PBEsol predicts that Tl2CaCl4 [C2/m] (remark: without LO-TO splitting) has a highest zone-center phonon frequency of 236 cm⁻¹. r2SCAN gives Co2CdMgO4 [R3m] (remark: not the ground state) a volume of 12.8 Å³ per atom. HSE06 gives Sr2Ba2P2O [I4/mmm] (+2% biaxial strain in the (001) plane, other dimensions held) (remark: without LO-TO splitting) a highest zone-center phonon frequency of 300 cm⁻¹. HSE06 predicts that niobium monoselenide [P-6m2] (on the lattice of NbS) has a density of states within about 0.2 eV of the Fermi level of 0.442 states/eV per atom and a mean Fermi velocity of 7.026 10⁵ m/s.